Calculated properties

With HSE06, we obtain for TiThGeO6 (No. 8) a magnetic moment of 0.0 μB/atom. Calculations on BaSi2O5 (Cmc21) with PBE yield a magnetic moment of 0.0 μB/atom.